Calculated properties

## Cu1 Fe3 Ni2 Pd1 (P1)
DFT (PBEsol) results
theoretical bandgap: 0.00 eV

## Co5 Fe1 Pt4 (Amm2)
PBEsol+DMFT results
theoretical bandgap: 0.00 eV

## Ge2 O16 Si4 Sn1 Zr1 (Cm)
DFT-LDA results
theoretical bandgap: 2.60 eV

## Cu1 Ga1 Ir1 Zn1, (100)-cut slab, approximately 10 Å thick, with Ag on the outermost Cu sites
HSEsol results
theoretical bandgap: 0.00 eV

## Rh2 Ta1 (0 0 1) surface (Pnma), 12.3 Å thick
hybrid DFT (HSE06) results
theoretical bandgap: 0.00 eV

## Ca1 Ga2 In2 Ti2 (Imm2)
hybrid DFT (HSE06) results
theoretical bandgap: 0.00 eV

## Al1 Pt1 Y4 Zn2 (112̄0) surface (R3̄m), 7.5 Å thick
hybrid DFT (HSE06) results
theoretical bandgap: 0.00 eV

## Mg4Zn3 (P63/m), (0001) surface, 9.2 Å film
r2SCAN+D3(BJ)-ATM results
theoretical bandgap: 0.00 eV